| crystal | case | functional | remark | core-level In 3d binding-energy shift (relative to its element's mean in the defect-free film) [eV] |
|---|---|---|---|---|
| a-InGaZnO4 obtained at a quenching rate of 270 K ps⁻¹ | In atom (with a share of the trapped electrons; neighbours O at 2.17, 2.24, 2.25 and 2.55 Å; nearest metal In at 2.86 Å; 0.99 Å from the defect) at an O vacancy (charge 0; the missing O was bonded to 2 In and 1 Ga; nearest metals In at 1.0 Å, In at 2.2 Å, Ga at 2.9 Å, Ga at 3.4 Å and Zn at 3.7 Å) | LAK ΔSCF on r2SCAN geometries | not checked against measurements; a learned potential made the glass; the structure isn't a minimum in HSE06 | -0.13 |